r2SCAN+rVV10 predicts that Er4Sb3Se (I4/mmm) has a shear modulus μ of 48 GPa and a modulus of elasticity in tension of 118 GPa.

HSE06 gives Mg2V2O7 (C2/m) a calculated smallest direct gap of 4.33 eV, a volumetric mass density of 3.29 g/cm3 and a ΔE vs. competing phases of 22 meV per atom. When Mg2V2O7 (triclinic, P-1) is measured, the density is 3.26 g/cm³ (calculated from unit cell, X-ray).

r2SCAN+rVV10 gives the (0001) surface of Ca2Ga2Se5 (P-3m1) a surface energy of 0.1 J/m².

r2SCAN predicts that MnPt5Sn (P4/mmm, #123) has a V/N of 17 Å3/atom.